First-principles data

When the (10-10) surface of V<sub>2</sub>Ru intermetallic (space group P-3m1) (10.7 Å film) is calculated with PBEsol, the workfunction is 3.97 eV.
When the (10-10) surface of Zr6ZnSb2 (space group P-62m) (6.6 Å film) is calculated with LDA, the workfunction is 3.99 eV.
We ran HSE06 on a thin (10-10)-oriented layer of Sc<sub>3</sub>Pt<sub>2</sub> intermetallic (about 12 Å thick, with Pd for the outermost Pt) and found that its workfunction is 3.74 eV.
When the (100) surface of UCuSb<sub>2</sub> (uranium copper antimonide) (space group P4/nmm) (4.3 Å film) is calculated with LDA, the workfunction is 4.69 eV.